Computed values

- Li1 N2 U1 (space group I4_1/amd, No. 141), N-site C (C_N), 1 in every 16 substituted: DFT-PBEsol density of states within about 0.4 eV of the Fermi level 0.912 states/eV per atom, spin polarisation near the Fermi level 61.37 %, net spin moment of the cell 7 μB, largest spin moment on one atom 0.779 μB
- Ga2 S1 Se1 (space group R3m, No. 160), 2D form, 2-layer: PBEsol+D3(BJ)+SOC (remark: doubtful) ionization energy 5.4 eV
- Cu4 Ga6 Y1 (space group P-6m2, No. 187), Ga-site Cd (Cd_Ga) (12-fold site), 1 in every 18 substituted: DFT (LDA) (remark: doubtful: it includes the strain energy of another functional's geometry) substitution energy 0.3 eV
- Co1 Fe2 Ga4 Hf2 Ir4 Ni3 (space group Fmm2, No. 42): MACE-MPA-0 (machine-learned potential) volume 14 Å³ per atom
- Au1 Ca2 Pd1 (space group P2_1/m, No. 11): SevenNet-0 (machine-learned potential) shear modulus (Hill average) 14.11 GPa, Young's modulus (Hill average) 38.49 GPa, Poisson's ratio (Hill average) 0.364, longitudinal speed of sound in a polycrystal 3.216 km/s, transverse speed of sound in a polycrystal 1.489 km/s, elastic Debye temperature 170.7 K
- Co2 Ge1 Mn1 (space group Fm-3m, No. 225), Mn-site Fe (Fe_Mn), 1 in every 8 substituted: SOGGA density of states within about 0.4 eV of the Fermi level 0.414 states/eV per atom, net spin moment of the cell 41 μB, largest spin moment on one atom 3.056 μB
- Nb1 P2 Ta1 (space group Pm, No. 6): mTASK density of states within about 0.4 eV of the Fermi level 0.423 states/eV per atom
- Ag1 Sn4 (space group Ccce, No. 68): DFT-PBEsol density of states within about 0.4 eV of the Fermi level 0.422 states/eV per atom
- rhombohedral BaBiO3, Ir on the Bi site (site 2 of 2), 1 in every 8 substituted: DFT (r2SCAN) substitution energy 1.0 eV
- O8 V2 Zn3 (space group R-3m, No. 166): DFT (r2SCAN) volume 11 Å³ per atom
- Co1 Cs2 O4 Si1 (space group Cmc2_1, No. 36): PBEsol+DMFT largest lasting moment of a d shell in the paramagnet 2.878 μB, largest instantaneous moment of a d shell 2.904 μB
- O6 Pb1 Sn1 Ti2 (space group I4mm, No. 107): RS-DDH median energy of the optical transitions 7.639 eV
- As5 In8 N3 (space group Pmm2, No. 25), As-site Si (Si_As) (site 1 of 3), 1 in every 10 substituted: DFT (r2SCAN) lattice constant a 3.955 Å, lattice constant b 16.20 Å, lattice constant c 5.698 Å, mean distance from the doped site to its 4 nearest neighbours 2.607 Å, change in volume per atom -0.341 %
- Al1 Ga3 N4 (space group R3m, No. 160), N-site As (As_N) (site 4 of 4), 1 in every 16 substituted: vdW-DF-cx (remark: doubtful: it includes the strain energy of another functional's geometry) substitution energy 4.8 eV
- As1 Fr1 Li2, slab model of the (010) surface, thickness t ≈ 14 Å (ordered-cell indices): DFT-PBEsol ionization energy 2.7 eV
- Cu9 Mg2 Y1 (space group C2/m, No. 12), neutral Mg monovacancy (V_Mg), 36-atom supercell, elemental reference states: DFT-PBEsol formation energy 2.0 eV
- tetragonal WO3 (space group P4/ncc, No. 130), W-site Au (Au_W), 1 in every 8 substituted: DFT (r2SCAN) substitution energy 13.1 eV
- Ba3 Bi1 O9 Ru2 (space group P-3m1, No. 164), O-site B (B_O) (next to 1 Ru), 1 in every 18 substituted: DFT (r2SCAN) substitution energy 5.4 eV
- Au3 Sn4 (100) (space group C2/m, No. 12), 11.3-Å-thick slab: vdW-DF3-opt2 work function 4.5 eV
- Ni2 Si2 Y3 (100) (space group Immm, No. 71), 4.0-Å-thick slab: DFT (r2SCAN) work function 3.5 eV
- Ba3 O5 V1 (space group I4/mcm, No. 140): SCAN+rVV10 largest spin moment on one atom 0.898 μB
- Ir4ZnSn7 (space group Immm), close pair: hybrid DFT (HSE06) (remark: doubtful: it includes the strain energy of another functional's geometry) interaction energy of the pair (negative for attraction) 0.132 eV
- FeRuPd2Ni4B4 (space group Amm2): DFT (r2SCAN) magnetic moment 0.3 μB per atom
- La3 Mg4 (space group I4/mmm, No. 139): DFT (r2SCAN) lattice constant a 3.497 Å, lattice constant c 33.67 Å
- As3 P1 Sc8 Te3 (space group R-3m, No. 166), neutral As-on-Te antisite (As_Te), simulation box of 30 atoms: vdW-DF3-opt1 density of states within about 0.4 eV of the Fermi level 0.573 states/eV per atom
- ScFeZn4 (space group F-43m), neutral Sc vacancy, 24-atom cell, from the pure elements: DFT-PBEsol formation energy 3.2 eV
- Pd7 Sc3 (space group P-1, No. 2), Pd-site Cd (Cd_Pd) (site 4 of 4), 1 in every 21 substituted: hybrid DFT (HSE06) substitution energy 0.7 eV
- Mo1 O11 Ta2 W1 (space group R3m, No. 160), 2D form, 2-layer: hybrid DFT (HSE06) calculated smallest direct gap 4.173 eV
- Sc4IrNi2Cu (space group R-3m), Fe substituting for Ni, 25% Fe: DFT-PBEsol density of states within about 0.4 eV of the Fermi level 0.623 states/eV per atom
- Cu1 Mg2 Ni1 (110) (space group Fm-3m, No. 225), 8.7-Å-thick slab: optPBE-vdW density of states within about 0.2 eV of the Fermi level 0.508 states/eV per atom
- Ga2 La6 N1 O1 (space group Fm-3m, No. 225), neutral La monovacancy (V_La), 30-atom supercell, elemental reference states: DFT (r2SCAN) formation energy 1.5 eV
- In1 S4 Sb1 (space group P2/m, No. 10), 2D form, 2-layer: r2SCAN-L ionization energy 6.4 eV